HSE gives a (100)-oriented surface of Fe-Co compound Fe$_5$Co$_3$ (I4/mmm, No. 139) (7.9 Å film) a magnetization M of 2.57 Bohr magnetons per atom. GGA-PBEsol predicts that a (001) slab of Ti-Ta-Nb compound Ti$_2$TaNb$_8$ (about 12 Å thick (on the ordered crystal's own axes), with V for the outermost Nb) has a magnetization M of 0.11 Bohr magnetons per atom. MVS predicts that a (110)-oriented surface of Mg-Fe-Ir compound MgFeIr$_2$ (Fm$\bar{3}$m, No. 225) (4.3 Å film) has a magnetization M of 0.91 Bohr magnetons per atom. WC predicts that rubidium nickel chloride (Rb$_2$NiCl$_5$) (I4mm, No. 107) has a magnetization M of 0.12 Bohr magnetons per atom. DFT-LDA gives the V-Cr-Pt compound VCr$_2$Pt$_8$ (Immm, No. 71) a magnetization M of 0.44 Bohr magnetons per atom. GGA-PBEsol predicts that Co (P6/mmm, No. 191) has a magnetization M of 1.61 Bohr magnetons per atom. As measured, Co (P63/mmc) has a saturation moment per atom of 1.716 μB (extrapolated to 0 K). r²SCAN predicts that europium ruthenium silicide (EuRu$_2$Si$_2$) (I4/mmm, No. 139) has a magnetization M of 1.40 Bohr magnetons per atom. HISS gives a (100)-oriented surface of hafnium zirconium vanadium nitride (Hf$_2$Zr$_2$VN$_5$) (C2/m, No. 12) (13.7 Å film) a magnetization M of 0.19 Bohr magnetons per atom. GGA-PBEsol predicts that a (11$\bar{2}$0)-oriented surface of Mo-Rh-Co compound MoRhCo$_2$ (P3m1, No. 156) (8.0 Å film) has a magnetization M of 0.81 Bohr magnetons per atom. r2SCAN+rVV10 predicts that the Fe-Rh-Ga compound FeRh$_5$Ga$_4$ (P4/mmm, No. 123) has a magnetization M of 0.43 Bohr magnetons per atom. HSE06+D3(BJ) predicts that a nanosheet of magnesium vanadium bromide (Mg$_2$VBr$_6$) (C2/m, No. 12) (1 layer) has a magnetization M of 0.33 Bohr magnetons per atom. r²SCAN predicts that a nanosheet of SnVSSe$_3$ (Pm, No. 6) (2 layers) (remark: doubtful: the cells may differ in a second way, such as a distortion that only some of them made, so their differences needn't come from the stated change) has a magnetization M of 0.19 Bohr magnetons per atom. GGA-PBEsol predicts that a (100)-oriented surface of calcium cobalt nickel germanide (CaCoNiGe$_2$) (I$\bar{4}$m2, No. 119) (5.9 Å film) has a magnetization M of 0.01 Bohr magnetons per atom. HISS gives a (110) slab of Ti-Mn-Ir-Zn compound TiMnIrZn (about 8 Å thick, with Ta for the outermost Ti) a magnetization M of 0.88 Bohr magnetons per atom. HSEsol gives a (111)-oriented surface of iron arsenide (Fe$_3$As) (Pm$\bar{3}$m, No. 221) (6.2 Å film) a magnetization M of 2.25 Bohr magnetons per atom. GGA-PBEsol gives a (010)-oriented surface of lithium manganese fluoride (LiMnF$_4$) (P2$_1$/c, No. 14) (11.6 Å film) a magnetization M of 0.67 Bohr magnetons per atom. GGA-PBEsol gives a (11$\bar{2}$0)-oriented surface of nickel copper fluoride (NiCuF$_6$) (R$\bar{3}$, No. 148) (4.9 Å film) a magnetization M of 0.38 Bohr magnetons per atom. GGA-PBEsol predicts that the (11-20) surface of LiTiTe2 (P-3m1) (9.7 Å film) has a magnetization M of 0.00 Bohr magnetons per atom. vdW-DF-cx predicts that manganese aluminum silicide (Mn$_2$Al$_3$Si$_2$) (Cm, No. 8) has a magnetization M of 0.03 Bohr magnetons per atom. HSE gives a (010)-oriented surface of vanadium titanium oxide (V$_2$TiO$_5$) (Cmcm, No. 63) (9.6 Å film) a magnetization M of 0.50 Bohr magnetons per atom. HSEsol gives dysprosium tungsten boride (DyWB$_4$) (Pbam, No. 55) a magnetization M of 0.83 Bohr magnetons per atom. GGA-PBEsol predicts that a (100)-oriented surface of barium erbium nickel oxide (BaEr$_2$NiO$_5$) (Immm, No. 71) (3.7 Å film) has a magnetization M of 0.88 Bohr magnetons per atom. HSE12s gives a (100) slab of Ti-Au compound TiAu (about 14 Å thick, with Pt for the outermost Au) (remark: doubtful) a magnetization M of 0.66 Bohr magnetons per atom. r2SCAN+rVV10 predicts that the (11-20) surface of V2Mn3CoSi2 (R3m) (9.9 Å film) (remark: doubtful) has a magnetization M of 0.40 Bohr magnetons per atom. HSE predicts that a (001)-oriented surface of cesium ruthenium oxide (Cs$_4$RuO$_4$) (I4/m, No. 87) (11.8 Å film) (remark: not the ground state) has a magnetization M of 0.22 Bohr magnetons per atom. DFT-LDA gives Mn$_2$YPN (Cmcm, No. 63) a magnetization M of 0.77 Bohr magnetons per atom. GGA-PBEsol predicts that the (001) surface of Ti4MnSe8 (F-43m) (10.4 Å film) has a magnetization M of 0.34 Bohr magnetons per atom. GGA-PBEsol predicts that a (11$\bar{2}$0)-oriented surface of Fe-Co-Ni compound FeCoNi$_2$ (P$\bar{3}$m1, No. 164) (3.7 Å film) has a magnetization M of 1.55 Bohr magnetons per atom. r2SCAN+rVV10 predicts that the (100) surface of Ir5Co4 (I4/mmm) (7.8 Å film) (remark: not the ground state) has a magnetization M of 1.09 Bohr magnetons per atom. r²SCAN predicts that a (111)-oriented surface of titanium aluminum carbide (Ti$_6$Al$_2$C) (Fm$\bar{3}$m, No. 225) (18.9 Å film) has a magnetization M of 0.40 Bohr magnetons per atom. HLE17 predicts that thortveitite-type Mn$_2$As$_2$O$_7$(110) surface (15.7 Å film) (remark: not the ground state) has a magnetization M of 0.91 Bohr magnetons per atom. GGA-PBEsol gives NiSeO$_3$(100) surface (Pnma, No. 62) (11.7 Å film) (remark: not the ground state) a magnetization M of 0.40 Bohr magnetons per atom.